Calculated properties

| Formula | Space group | Theory | Lattice constant a [angstrom] | Cell length c [angstrom] |
|---|---|---|---|---|
| tetragonal MgFeRh4Al2 | P4/mmm | DFT (r2SCAN) | 4.242 | 6.008 |